DFT results

Within ωB97M-V//ωB97X-D3(BJ), the dissociation of gas-phase IrOF4⁺ into IrF4⁺ and O (remark: not checked against measurements; a ground state's spin is unsure) is found to have a dissociation energy at 0 K of 3.11 eV.